r2SCAN gives In3Rh2Y3 (P-62m) a states at the Fermi level of 0.55 per eV per atom.

r2SCAN gives Ag4HfY (P4/mmm) a shear modulus of 36.6 GPa, a Young's modulus of 98.3 GPa, a Poisson ratio of 0.34, a density of 9.81 g/cm³, a hydrostatic bulk modulus of 104 GPa and a universal anisotropy index of 3.7.

HSE06 gives Pu2NpK3O9 (P-3m1) a theoretical band gap of 2.23 eV.

r²SCAN shifted to the HSE06 gap gives Sc2Sr3Ge3O12 garnet a refractive index at long wavelengths of 1.82, an electronic permittivity of 3.31, a refractive index at 589 nm of 1.84, a Abbe number of 48, an onset of direct absorption at 1 per μm of 5.43 eV and a theoretical onset above band gap of 0.19 eV.

r²SCAN+rVV10 predicts that C14H14N4O6 (P-1) has a hole mass (at 5° from [1−10]) of 6.8 m_e.

r2SCAN predicts that GaIrCu2 (F-43m) has a nearest neighbours (Cu–Cu) of 2.56 Å, a nearest neighbours (Cu–Ga) of 2.56 Å and a nearest neighbours (Cu–Ir) of 2.56 Å.

r²SCAN+rVV10 gives cadmium diiodide (P-3m1) an energy above hull of 0.0 meV/atom, a cohesive energy of 2.12 eV/atom, a density of 5.65 g/cm³ and a formation energy with spin-orbit coupling of -0.696 eV/atom. When CdI2 (phase not stated) is measured, the cohesive energy is 1.77 eV per atom and the formation enthalpy is -48.4 kcal/mol (298 K). When CdI2 (α (C6), P-3m1) is measured, the density is 5.67 g/cm³.

r²SCAN+U gives RbFeOsO6 (P312) a formation energy of -1.38 eV per atom.

r2SCAN gives Pd2Sr3RaO4F4 (P4mm) a volume of 15.8 Å³ per atom.

r²SCAN+U gives VTiF6 (R-3) an electron mass (in the ab plane) of 6.9 m_e and an electron mass (along c) of 8.6 m_e.

r²SCAN+U+rVV10 gives CrCaTlCl6 (P-31c) a quadrupole coupling size (Cl) of 22.4 MHz and a highest NQR line (Cl) of 11.6 MHz.

r2SCAN gives YTlSi2O6 (C2/c) a hole mass (at 8° from the normal to the ab plane) of 0.79 m_e, a hole mass (at 8° from a) of 2.9 m_e and a hole mass (along b) of 18 m_e.

HSE06 gives SrB2Se6 (Cmce) a theoretical least direct gap of 2.53 eV and a theoretical band gap with spin-orbit coupling of 2.34 eV.

r²SCAN+rVV10 predicts that Pt3Ag3Te8 (R-3m) has a plasma frequency of 2.68 eV, a rms Fermi velocity of 3.60 ×10⁵ m/s, a resistivity times mean free path of 28.3 ×10⁻¹⁶ Ω m², a lowest plasma frequency of 2.58 eV, a highest plasma frequency of 2.73 eV and a resistivity times mean free path along best axis of 27.6 ×10⁻¹⁶ Ω m².

r2SCAN gives Au2AgBa (R-3m) a theoretical band gap with spin-orbit coupling of 0.00 eV.

r²SCAN+rVV10 predicts that YBaLiTe3 (Cmcm) has an electron density of states mass of 0.48 m_e, an effective density of conduction states at 300 K of 8.5e+18 per cm³, a distance to the next conduction band of 0.45 eV, a hole mass of 0.55 m_e, a hole density of states mass of 0.67 m_e and an effective density of valence states at 300 K of 1.4e+19 per cm³.